First-principles data

compound	symmetry	system	method	remark	result
amorphous InGaZnO₄ (a-InGaZnO₄)	-	12 non-hydroxyl O atoms (those within 4 Å of the defect) at interstitial H (charge -1; as a hydroxyl; nearest metals Ga at 2.6 Å, Zn at 2.6 Å, Zn at 2.7 Å, In at 3.0 Å and Ga at 3.2 Å)	r2SCAN meta-GGA	not checked against measurements; a learned potential made the glass; it may ionize in a larger cell; metals trap two of the electrons, and in HSE06 such forms are almost never as stable as charge +1; includes a lasting rearrangement of the glass; without the cell's charged background, about 0.2 eV higher per unit of positive charge	average initial-state O 1s BE shift vs. the same atoms in the defect-free cell -0.14 eV
amorphous Si₃N₄ slab terminated by NH₂ (4.3 nm⁻²) and NH (4.3 nm⁻²)	-	surface N atom (bonded to 3 Si; 3.2 Å below the surface's top heavy atom)	r²SCAN ΔSCF on r²SCAN+rVV10 geometries	its lab check passed, but had no case like this; one small patch, and a learned potential made the glass; the surface is metastable, as it has a lower form	N 1s core-electron binding energy (CEBE) relative to vacuum after calibration to a single measured line 400.43 eV
clean Ru(0001)	-	inhibitor layer of methanesulfonic acid (bound by MeSO3H → CH3SO3* + ½ H2), 1.57 nm² supercell, coverage of 0.6 molecules/nm²	r²SCAN+rVV10	-	van der Waals footprint of the molecules as a fraction of the surface area 0.13; diameter of the largest gap in the layer 11.0 Å; average adsorbate height above the surface (to the top atom of each molecule) 4.7 Å
4H-CSi	P6₃mc	Ni interstitial defect, 4H polytype, charge +1, spin 1/2, about Cs symmetry, nucleus: Ni with 4 C at 1.90 to 2.07 Å and 6 Si at 2.22 to 2.37 Å, part of the defect and with the most spin	HSE06 hybrid DFT	transition-metal guests' couplings missed their lab check; much of the isotropic part may be the PAW potential's error; the orbital term is left out, and may be large	isotropic ⁶¹Ni hyperfine interaction 42.7 MHz
Mo	Im3̄m	Si diffusion via vacancies, substituting for Mo, as a complex with a vacant Mo site	PBEsol on r²SCAN geometries	not checked against measurements	migration barrier in all three dimensions 1.22 eV; highest transition-state energy among the impurity hops, referenced to the ground-state impurity–vacancy complex 0.52 eV; solute–vacancy binding energy (positive = attractive) 0.07 eV
Si(100)-(2×1), with one NH2 and one H on each dimer, and every NH2 on the same side of the row	-	band of the antisymmetric Hf-Cl stretch of Cl bonded to Hf (mixed with the motion of the slab's own bonds; one mode per cell) at the reacting site after the step N-H* + HfCl4 → N-HfCl3* + HCl, 1.2 nm² cell	DFT (PBEsol)	the product may have lower forms; less sure, as it couples to atoms that were held	harmonic vibrational frequency 327 cm⁻¹
gas-phase dissociative electron attachment e⁻ + HCOOMe → CH2OCHO + H⁻	-	parent molecule: methyl formate	r²SCAN-D4//ωB97X-D3(BJ)	not checked against measurements	thermodynamic energy threshold E_thr at 0 K 3.30 eV
periclase (MgO)	-	N-on-O substitution, charge +2, spin 1/2, about C2v symmetry, nucleus: O with 1 N at 1.46 Å and 4 Mg at 1.98 to 2.29 Å, 1.46 Å from the atom with the most spin	r²SCAN on HSE06 geometries	this charge is never the stable one	e²qQ/h for ¹⁷O -13.6 MHz; spin density integrated over the atom's Voronoi cell 0.124 electrons